Within PBEsol, zinc blende SiGe is found to have an energy relative to the I-4m2 structure of -197.4 meV/atom. rhombohedral HgCdSeTe [#160] was studied in PBEsol+D3(BJ) (remark: doubtful: it includes the strain energy of another functional's geometry), where its energy relative to the I-4m2 structure equals 7.84 meV/atom. Within rigid-ion Morse (force field), high quartz (silicon dioxide) is found to have an energy relative to the I-4m2 structure of -254.6 meV/atom. rhombohedral GeSb₂Se₄ [#166] was studied in PET-OMAD-S (machine-learned potential) (remark: doubtful: it includes the strain energy of another functional's geometry), where its energy relative to the I-4m2 structure equals 90.07 meV/atom. Within SevenNet-0 (machine-learned potential), Li2NiCuO4 [Imma] is found to have an energy relative to the I-4m2 structure of 15.40 meV/atom.